Simulation summary

Q: What does PBEsol on HSE06 geometries give for lanthanum incorporated on the zirconium sublattice (La_Zr) in ordered Hf0.5Zr0.5O2 [#7] (polar orthorhombic phase, Hf and Zr in alternate (001) planes, charge +2, spin 3/2, about C1 symmetry, nucleus: O with 2 Zr at 2.16 to 2.20 Å, 1 Hf at 2.25 Å and 1 O at 2.30 Å, with the most spin) (remark: a lower, rearranged state exists; the ground state is unsure; the defect's images may have set the spin's place)?
A: The ¹⁷O isotropic hyperfine coupling constant is -10.7 MHz, the b(¹⁷O) in A∥ = a + 2b is -23.6 MHz, the CQ(¹⁷O) is -6.30 MHz and the local spin population from Voronoi analysis is 0.486 electrons.

Q: What does optB88-vdW//rev-vdW-DF2 give for H adatom on Ru(0001) precovered with 7.9 O atoms per nm² (surface cell area 1.02 nm²) (remark: the same calculation in rev-vdW-DF2 missed its lab check on clean surfaces)?
A: The formation energy w.r.t. H2 gas is -0.13 eV and the weakening of adsorption relative to the clean surface (positive if weaker) is 0.43 eV.